Compound & Space group & Case & Method & Remark & Surface energy referenced to the bulk and molecular H2 [J m⁻²] \\
\hline
Ge(1 1 0) slab & - & H-passivated thin film, t = 6.1 Å & r2SCAN+rVV10 & doubtful: it includes the strain energy of another functional's geometry & 0.431 \\
SnSiGe2 & I-42d & (110) surface, 8.4 Å film, hydrogen-capped & DFT-r2SCAN & - & 0.340 \\
orthorhombic SiGe(0 0 1) slab & Pnma & H-passivated thin film, t = 10.3 Å & DFT-PBE & - & 0.210 \\
orthorhombic SnSi2 (tin silicide) & Imm2 & (0 1 0) face, H-passivated thin film, t = 12.4 Å & DFT-PBEsol & doubtful: it includes the strain energy of another functional's geometry & 0.326 \\
2H-SiC & P63mc & (11-20) surface, 4.6 Å film, hydrogen-capped & MACE-MPA-0 (machine-learned potential) & - & -0.440 \\
SnGe3 & R3m & (11-20) surface, 6.3 Å film, hydrogen-capped & DFT-PBEsol & - & 0.357 \\
tetragonal Si3GeSn2(1 0 0) slab & I-4m2 & H-passivated thin film, t = 8.3 Å & DFT-PBEsol & - & 0.269 \\
monoclinic Ge4Si(0 0 1) slab & C2/m & H-passivated thin film, t = 11.0 Å & DFT (LDA) & doubtful: it includes the strain energy of another functional's geometry & 0.209 \\
Si(0 0 1) slab & - & H-passivated thin film, t = 8.2 Å & DFT-r2SCAN & - & 0.512 \\
orthorhombic SiSn(1 0 0) slab & Imm2 & H-passivated thin film, t = 4.2 Å & revPBE+D3(BJ) & doubtful: it includes the strain energy of another functional's geometry & 0.487 \\
rhombohedral Sn2GeSi(11-20) slab & R3m & H-passivated thin film, t = 6.3 Å & DFT (LDA) & - & 0.136 \\
hexagonal diamond Sn(0001) slab & - & H-passivated thin film, t = 7.6 Å & SevenNet-l3i5 (machine-learned potential) & - & 0.653 \\